Computed values

formula	space group	case	functional	remark	formation energy [eV per atom]
MnYCsCl6	P-31c, #163	-	PBEsol	-	-1.9
AuRh6Cr	P4/mmm, #123	-	MS-PBEl	doubtful	0.0
In2ScS4	Imma, #74	-	SevenNet-l3i5 (machine-learned potential)	-	-1.0
Au3Sr4Sb	I4/mmm, #139	-	PET-MAD-S 1.6 (machine-learned potential)	-	-0.9
C12H14N2O2S4	P21/c, #14	-	SCAN	doubtful: it includes the strain energy of another functional's geometry	-0.2
Ag5Sn2	P-1	-	PBEsol	-	0.0
Li2C2N2SeS	P1, #1	P1 ordered phase, 67% dissimilar pairs	SevenNet-0 (machine-learned potential)	-	-0.4
MgCo2Cd	P4/mmm	-	PBEsol	not the ground state	0.3